formula & space group & system & theory & remark & result \\
\hline
In-Zn-O in the amorphous phase (In:Zn at. ratio 2:1) & - & O atom (bonded to 3 In and 1 Zn; to 3 In without the defect; 3.94 Å from the defect) at interstitial H (charge -1; as H on metal; nearest metals In at 1.9 Å, In at 1.9 Å, In at 2.5 Å, In at 3.1 Å and In at 3.4 Å) & LAK on r²SCAN geometries & such values missed their lab check; a learned potential made the glass; the structure isn't a minimum in HSE06; usually not the lowest form at this charge; includes a lasting rearrangement of the glass & ¹⁷O quadrupolar coupling constant C_Q 3.99 MHz \\
cuprite (copper(I) oxide) & - & pair made of an oxygen monovacancy and zinc on the copper site, charge -1, atom: O with 3 Cu at 1.84 to 1.86 Å and 1 Zn at 2.01 Å, 2.0 Å from the defect & PBEsol ΔSCF on r²SCAN geometries & such values missed their lab check; less sure, as charge may have moved towards the hole & O 1s BE shift vs. pristine crystal -0.90 eV \\
wurtzite AlN with 16.7% Ga and 16.7% Gd on the cation sublattice & - & stress-free, one quasi-random Al32Ga8Gd8N48 cell, uniform polarization reversal through the layered hexagonal structure & r²SCAN+rVV10 & this method missed its lab check; real films switch at far lower fields & forward-switching intrinsic E$_c$, from the steepest gradient of the energy–polarization path 33.3 MV/cm; E$_c$ (intrinsic, max. path slope, backward) 33.2 MV/cm \\
TaI$_5$ adsorbed on the CH$_3$CH(CH$_2$)CH$_3$-precovered Al-terminated Al$_3$Ta(110) surface (3.6 CH$_3$CH(CH$_2$)CH$_3$/nm²) & - & 1.4 nm² cell & rev-vdW-DF2 & a rough estimate, and no saddle & molecular penetration barrier of the covering layer, gas-phase reference 1.62 eV \\
4H-SiC & P63mc & As on Si's site next to Cl on C's site, 4H polytype, charge +2, on the Si site with 4 C at 1.89 to 1.90 Å and the C site with 4 Si at 1.89 Å, atom: C with 3 Si at 1.88 to 1.91 Å and 1 As at 1.91 Å, 1.9 Å from the defect & r²SCAN ΔSCF & such values missed their lab check & C 1s binding energy shift with respect to the corresponding site in the pristine bulk 1.20 eV; C 1s core-level binding energy shift relative to the average over C sites in the perfect crystal 1.18 eV; initial-state component of the carbon 1s XPS chemical shift, referenced to the same crystallographic site in the defect-free host 1.44 eV; screening contribution to the C 1s binding-energy shift with respect to the corresponding site in the pristine crystal -0.24 eV \\
monoclinic hafnia & #14 & pair made of an oxygen self-interstitial and interstitial hydrogen, net spin 0 μB at charge +1 and 1 μB at charge 0, in a metastable form at charge 0 & DFT (r2SCAN) & one charge is never the lowest (negative U); from an extrapolated curve; such values missed their lab check & energy released on relaxing charge state +1 from the equilibrium geometry of charge state 0 to its own 2.35 eV; electron–phonon coupling strength (Huang–Rhys factor) in charge state +1, from the geometry of charge state 0 52; energy released on relaxing charge state 0 from the equilibrium geometry of charge state +1 to its own 3.50 eV; electron–phonon coupling strength (Huang–Rhys factor) in charge state 0, from the geometry of charge state +1 110 \\
wurtzite GaN & P63mc & Au on Ga's site, charge -1, spin 1/2, about C3v symmetry, nucleus: Ga with 4 N at 1.95 to 1.96 Å, 5.15 Å from the atom with the most spin & DD-PBE0 on HSE06 geometries & - & nuclear quadrupole coupling constant (NQCC) of gallium-69 0.40 MHz; integrated spin magnetization in the atom's Voronoi volume 0.004 electrons \\
Cu replacing Si at a (011) twin boundary in NiSi (MnP-type) & - & 1.51 solute atoms per nm² & DFT (r2SCAN) & not checked against measurements; the solute's site lies off the boundary plane & lowest segregation energy relative to the same kind of site in bulk NiSi (negative if bound) 0.10 eV \\
rock salt AlN with Sr on 8.33% of the cation sites and Sn on 8.33% of the cation sites & - & stress-free, one quasi-random Al40Sr4Sn4N48 cell & r²SCAN+rVV10 & not checked against measurements & lattice constant a 4.229 Å \\
N$_2$H$_4$* dissociation to NH$_2$NH* + H* on N(CH$_3$)$_2$/Mo(321) with 3.6 N(CH$_3$)$_2$ species/nm² & - & 1.11 nm² cell & r²SCAN+rVV10//rev-vdW-DF2 & not checked against measurements & energy of reaction with all species adsorbed separately -1.62 eV \\
a shorted capacitor of wurtzite Al0.67Sc0.33N (0001) between W(110) electrodes & - & 8 cation planes thick, ordered alloy with zigzag chains of the rarer cation, bcc W strained to fit the film, abrupt single-domain model, with 2/3 N added for each outermost cation at its top interface, polarized away from the top interface & r²SCAN+rVV10 & not checked against measurements; an electrode reconstructed & ΔΦ$_{Bn}$ (top interface, vs. stoichiometric interface) 0.92 eV \\
additional Ir atom in porous low-k organosilicate (SiCOH) containing two CH3 groups for every three Si & - & charge 0, mean over cells & DFT (r2SCAN) & the glass is a bond-switching model; a saddle is unconfirmed & Bader charge of Ir at the transition state of migration -0.17 e; total spin moment at the transition state (TS) of the hop 1 Bohr magnetons; NN distance of Ir (migration transition state, TS) 1.55 Å; deformation energy of the glass at the diffusion transition state 6.91 eV \\